{"formula": "Ge2Si3", "sg": "C2/m", "case": "neutral Si vacancy (site 2 of 3), 30 atoms per supercell", "xc": "DFT-PBEsol", "computed energy separation between the highest filled and lowest empty states [eV]": 0.000}
{"formula": "MgZnO2", "sg": "P4/mmm", "xc": "DFT-PBEsol", "cell volume per atom [Å3/atom]": 9.6}
{"formula": "TaMo", "sg": "R-3m", "case": "neutral Mo on the Ta site (next to 2 Mo and 6 Ta), in the tantalum-rich limit, using a cell of 32 atoms", "xc": "SevenNet-l3i5 (machine-learned potential)", "defect formation enthalpy ΔHf [eV]": 0.09}
{"formula": "GaAl2P3", "sg": "I-4m2", "case": "(100) surface, 3.9 Å film", "xc": "DFT-PBE", "computed band gap [eV]": 2.18}